Computed values

Q: What does DFT (PBE) give for CuNbO3 (R-3c) (+2% biaxial strain in the (0001) plane, other dimensions held)?
A: The mean distance to the nearest neighbour is 2.042 Å, the shortest distance from O to its first shell of neighbours is 2.042 Å and the longest distance from O to its first shell of neighbours is 2.044 Å.

Q: What does DFT (PBEsol) give for diamond cubic Si?
A: The computed smallest direct gap is 2.520 eV.
As measured, it has a smallest direct gap of 3.45 eV (diamond, single crystal, onset of direct transitions).

Q: What does DFT (PBE) give for SrAs2O6 (P-31m, No. 162) (lattice parameters set to CaAs2O6 values)?
A: The bulk modulus is 153 GPa.

Q: What does DFT-LDA give for Zr4IrCu3 (P4/mmm, No. 123)?
A: The density of states within about 0.2 eV of the Fermi level is 0.965 states/eV per atom.

Task: estimate the PBE+D3(BJ) result for CuInCl4 (P2/m) (at 8 GPa).
Answer: lattice constant a 5.197 Å, lattice constant b 3.585 Å, lattice constant c 6.060 Å, density 4.709 g/cm³, mean distance to the nearest neighbour 2.449 Å and shortest distance from Cu to its first shell of neighbours 2.447 Å

Task: estimate the SevenNet-0 (machine-learned potential) result for Cd6S4SeTe (P3m1, No. 156) (remark: without LO-TO splitting).
Answer: highest zone-center phonon 265 cm⁻¹

Q: What does HSE06 hybrid DFT give for WMoO4 (P-6m2, No. 187) (-1% uniaxial deformation along [1-100])?
A: The computed band gap is 1.0 eV.

Task: estimate the HSE06@PBE result for BeHgZn2Te4 (C2, No. 5).
Answer: computed smallest direct gap 1.816 eV

Q: What does MACE-MPA-0 (machine-learned potential) give for MnSnNP (P3m1, No. 156) (-0.5% uniaxial deformation along [1-100])?
A: The energy relative to the unstrained cell is 0.058 meV/atom and the uniaxial stress, positive in tension is -0.238 GPa.

Task: estimate the DFT (PBE) result for Bi2RuFeO6 (R3, No. 146).
Answer: density of states within about 0.2 eV of the Fermi level 0.614 states/eV per atom, spin polarisation near the Fermi level 36.52 % and largest spin moment on one atom 3.437 μB

Task: estimate the DFT (PBE) result for NaLiTaNbO6 (R3, No. 146).
Answer: volume 12 Å³ per atom

Task: estimate the DFT (PBE) result for MgMnOS (Cm, No. 8) (+3.6% uniaxial deformation along [100]).
Answer: magnetic moment 0.0 μB per atom